Calculated properties

CuFeC2O6 in R-3 ((0001) biaxial strain, ε = -0.75%) was studied in r²SCAN, where its net magnetic moment μ equals 0.10 μ_B/atom. Within PBE+D3(BJ), GeSn3O4 in Pmm2 (4.5 GPa) is found to have a density of electronic states g(E) within roughly 0.2 eV on either side of the Fermi level of 0.062 states/eV per atom. Within PBEsol, Ba3SnS5 in I4/mcm ((001) biaxial strain, ε = +3%) is found to have a lattice parameter a of 8.608 Å, a length of lattice vector c of 13.98 Å, a mass density of 4.431 g/cm³, a mean nearest-neighbour distance of 2.735 Å, a shortest Sn nearest-neighbour distance of 2.363 Å and a longest Sn–X distance (X = first-shell neighbor) of 2.363 Å. Within PBEsol, Zn2SeS in P63mc is found to have an E_form of -0.73 eV per atom. Within PBE, W3Mo2 in Fmmm (-2.4% biaxial strain in the (100) plane) is found to have a V/N of 15.5 A^3/atom. Within SevenNet-l3i5 (machine-learned potential), Al5As2Sb3 in I-4m2 (remark: without LO-TO splitting) is found to have a highest optical phonon frequency at Γ of 331 cm-1. LiSbO2 in P3m1 (at 2 GPa) was studied in LDA (remark: doubtful), where its V/N equals 14.0 A^3/atom. Within r²SCAN, a nanosheet of Ga2SeS (biaxially strained in plane by +4%) is found to have a theoretical minimum direct energy gap of 1.752 eV. Within MACE-MPA-0 (machine-learned potential), Sr2CuTl2O6 in Cmce (uniaxially strained by -1.6% along [010]) is found to have a V/N of 15.0 A^3/atom. nickel monogermanide in F-43m was studied in LDA (VWN), where its density of electronic states g(E) within roughly 0.2 eV on either side of the Fermi level equals 0.523 states/eV per atom and its average vF equals 7.829 10⁵ m/s. GdFe4Al in P6/mmm was studied in PBE+U, where its maximum site-projected spin moment equals 7.070 Bohr magnetons. Within MACE-MPA-0 (machine-learned potential), Sc2InHf2N5 in R-3m is found to have an E_form of -1.52 eV per atom. Within PBEsol, Ni3Pd in Fm-3m (5 GPa) is found to have a density of electronic states g(E) within roughly 0.2 eV on either side of the Fermi level of 1.597 states/eV per atom, an average vF of 2.430 10⁵ m/s, a spin polarization near the Fermi level of -50.90 % and a maximum site-projected spin moment of 0.602 Bohr magnetons. Cr2OSe in R-3m was studied in PBEsol, where its V/N equals 13.5 A^3/atom. Within PET-MAD-S 1.6 (machine-learned potential), LiBiO3 in P21/c (on the lattice of LiNbO3) (remark: without LO-TO splitting) is found to have a highest optical phonon frequency at Γ of 770 cm-1. Hf2Pt2SSe7 in P3m1 was studied in PBE+D3(BJ), where its V/N equals 22.2 A^3/atom. Within PET-OMAD-S (machine-learned potential), Ge6SSe2Te3 in C2 is found to have a V/N of 23.9 A^3/atom. Within AM05, ZrV5CN5 in P3m1 (+2% biaxial strain parallel to (0001), zero out-of-plane strain) is found to have a density of electronic states g(E) within roughly 0.4 eV on either side of the Fermi level of 0.502 states/eV per atom. CdSnO2 in Pm (on the lattice of MgSnO2) was studied in PBE, where its mean nearest-neighbour distance equals 2.120 Å and its average of the 4 shortest interatomic distances from the Cd site equals 2.287 Å. Ca2H3AsO6 in P-62m was studied in r²SCAN+D3(BJ)-ATM (remark: without LO-TO splitting), where its highest optical phonon frequency at Γ equals 3870 cm-1. Within MACE-MPA-0+D3(BJ) (machine-learned potential), Y2Sc3AlN6 in Cm is found to have a GH of 119.5 GPa, a Young's modulus (Voigt–Reuss–Hill average) of 288.4 GPa, a Poisson's ratio (Voigt–Reuss–Hill average) of 0.206, a polycrystalline longitudinal sound velocity of 8.110 km s⁻¹, a speed of sound (shear waves, polycrystal) of 4.934 km s⁻¹ and a Debye temperature (elastic) of 710.0 K. ScBiAl2O6 in R3 (uniaxially strained by +1.6% along [1-100]) was studied in PBE, where its me* equals 0.64 mₑ. Within PBE+D4, Bi3Te2O in P-3m1 is found to have a density of electronic states g(E) within roughly 0.4 eV on either side of the Fermi level of 0.338 states/eV per atom. InGa2Al2Sb5 in R3m (applied [11-20]–[1-100] shear of +5.4%) was studied in PET-OMat-S (machine-learned potential), where its total energy per atom referenced to zero strain equals 7.712 meV/atom and its shear stress equals 1.464 GPa.